DFT results

GGA-PBEsol predicts that KNbSe3 (space group R-3, No. 148) has a softest optical mode frequency at q = 0 (negative if unstable) of 46.60 cm⁻¹. SevenNet-l3i5 (machine-learned potential) predicts that NbRhIr2 (space group P4/mmm, No. 123) (cell parameters taken from NbRhCo2) has a softest optical mode frequency at q = 0 (negative if unstable) of 112.0 cm⁻¹. r²SCAN predicts that layered hexagonal MgMoN2 has a softest optical mode frequency at q = 0 (negative if unstable) of 123.4 cm⁻¹, an average ε∞ of 11.16 and a static refractive index n(0) averaged over directions of 3.341. r²SCAN predicts that Rh7Al (space group Fm-3m, No. 225) has a softest optical mode frequency at q = 0 (negative if unstable) of 120.1 cm⁻¹. GGA-PBEsol gives VFeF6 (space group R-3) (+2% biaxial strain in the (0001) plane, other dimensions held) a softest optical mode frequency at q = 0 (negative if unstable) of 30.27 cm⁻¹. GGA-PBEsol predicts that V4C3O (space group Cmmm) has a softest optical mode frequency at q = 0 (negative if unstable) of 181.3 cm⁻¹, an e-ph coupling constant of 0.634 and an electron MFP at 300 K of 3.559 nm. GGA-PBEsol gives NbPt2Al3 (space group P4/mmm) a softest optical mode frequency at q = 0 (negative if unstable) of 53.52 cm⁻¹. HSE06+D3 gives CaAgSeCl (space group R-3m, No. 166) (+3% biaxial strain parallel to (0001)) a softest optical mode frequency at q = 0 (negative if unstable) of 45.71 cm⁻¹.